DFT results

ZrTiN2 [P4/mmm, #123], neutral Va_Zr defect, 32-atom supercell by DFT-PBEsol → D(E) averaged from about 0.4 eV below to about 0.4 eV above EF 0.388 states/eV per atom
MnPdAs [P31m], neutral Mn-on-As antisite (next to 6 Mn and 3 Pd), 27-atom cell by SCAN → D(E) averaged from about 0.4 eV below to about 0.4 eV above EF 0.451 states/eV per atom, spin polarization P close to the Fermi level 1.69 %, M_tot per cell 39.83 μ_B, maximum local spin moment 4.099 μ_B